Simulation summary

According to r2SCAN, an O atom (neighbours Ga at 1.90 Å (which has 5 O), Ga at 1.98 Å (4 O), In at 2.11 Å (5 O), Zn at 2.20 Å (5 O); 2.47 Å from the defect) at an O vacancy (charge 0; the missing O was bonded to 2 In and 2 Ga; nearest metals Ga at 1.6 Å, In at 1.8 Å, In at 2.5 Å, Ga at 2.8 Å and Zn at 2.9 Å) in In-Ga-Zn oxide (amorphous, 2:3:1 metal atomic ratio) (remark: such values missed their lab check; a learned potential made the glass) has a ¹⁷O C_Q of 4.79 MHz and a η (EFG) of 0.65.
At the r2SCAN level, an O atom (bonded to 2 In and 2 Zn; 2.61 Å from the defect) (the lower in coupling of 2 such) at interstitial H (charge -1; as H on metal; nearest metals In at 1.9 Å, In at 2.0 Å, Zn at 2.3 Å, Zn at 2.8 Å and In at 3.2 Å) in In-Ga-Zn oxide (amorphous, 3:1:2 metal atomic ratio) (remark: such values missed their lab check; a learned potential made the glass; usually not the lowest form at this charge) shows a ¹⁷O C_Q of -1.96 MHz and a η (EFG) of 0.75.
At the HSE06 on r2SCAN geometries level, an O atom (bonded to 2 Ga and 1 Zn; 3.69 Å from the defect) at interstitial H (charge -1; as H on metal; nearest metals Zn at 1.6 Å, Ga at 1.8 Å, Ga at 2.4 Å, Ga at 2.8 Å and Ga at 2.9 Å) in amorphous In-Ga-Zn oxide (In:Ga:Zn = 1:4:1) (remark: such values missed their lab check; a learned potential made the glass; usually not the lowest form at this charge; includes a lasting rearrangement of the glass) shows a ¹⁷O C_Q of 5.18 MHz.
At the HSE06 on r2SCAN geometries level, an O atom (bonded to 2 In and 1 Ga at 1.90 to 2.11 Å) in In-Ga-Zn oxide (amorphous, 3:1:1 metal atomic ratio) (defect-free, quenched sample 8) (remark: such values missed their lab check; a learned potential made the glass) shows a ¹⁷O C_Q of 5.29 MHz.
At the r2SCAN level, an O atom (bonded to 2 In and 2 Zn; 3.72 Å from the defect) at interstitial H (charge +1; as a hydroxyl; nearest metals Zn at 2.3 Å, Zn at 2.5 Å, In at 2.7 Å, In at 2.7 Å and In at 2.7 Å) in amorphous In-Zn oxide (In:Zn = 1:2) (remark: such values missed their lab check; a learned potential made the glass) shows a ¹⁷O C_Q of 4.93 MHz and a η (EFG) of 0.08.
At the r2SCAN level, an O atom (bonded to 2 Ga and 1 Zn; 3.03 Å from the defect) at an O vacancy holding one H (charge -1; as H on metal; the missing O was bonded to 2 Ga and 1 Zn; nearest metals Ga at 1.5 Å, Ga at 1.6 Å, Zn at 2.0 Å, Ga at 3.5 Å and Zn at 3.5 Å) in amorphous In-Ga-Zn oxide (In:Ga:Zn = 1:3:2) (remark: such values missed their lab check; a learned potential made the glass; metals trap two of the electrons, and in HSE06 such forms are almost never as stable as charge +1; the sign means little, as η is near 1) shows a ¹⁷O C_Q of -3.74 MHz and a η (EFG) of 0.96.
At the LAK on r2SCAN geometries level, an O atom (bonded to 2 Ga and 1 Zn; 2.63 Å from the defect) at an O vacancy (charge 0; the missing O was bonded to 2 Ga and 1 Zn; nearest metals Ga at 1.4 Å, Ga at 1.6 Å, Zn at 2.3 Å, Ga at 2.8 Å and Ga at 3.2 Å) in amorphous GaZnO_x (Ga/Zn = 5/1) (remark: such values missed their lab check; a learned potential made the glass) shows a ¹⁷O C_Q of 5.52 MHz.
At the r2SCAN level, an O atom (bonded to 1 In and 2 Ga; 3.19 Å from the defect) at an O vacancy holding one H (charge -1; as H on metal; the missing O was bonded to 2 Ga; nearest metals Ga at 1.4 Å, Ga at 1.7 Å, Ga at 2.6 Å, In at 2.9 Å and In at 3.5 Å) in amorphous InGaO_x (In/Ga = 1/2) (remark: such values missed their lab check; a learned potential made the glass; metals trap two of the electrons, and in HSE06 such forms are almost never as stable as charge +1) shows a ¹⁷O C_Q of 5.24 MHz and a η (EFG) of 0.21.